At the r2SCAN level, an In atom (with a share of the trapped electrons; neighbours O at 2.10, 2.23, 2.31, 2.43 and 2.45 Å; nearest metal In at 2.81 Å; 2.02 Å from the defect) at an O vacancy (charge 0; the missing O was bonded to 3 In and 1 Ga; nearest metals In at 2.0 Å, Ga at 2.0 Å, In at 2.2 Å, In at 2.5 Å and Zn at 3.5 Å) in low-density non-crystalline InGaZnO4 (mass density 4.75 g/cm³) (remark: not checked against measurements; a learned potential made the glass; with the core hole its sign may differ) shows an initial-state In 1s binding energy relative to the average for indium in the defect-free film of 0.24 eV and an initial-state In 1s core-level binding energy shift relative to the same atom in the defect-free structure of 0.49 eV.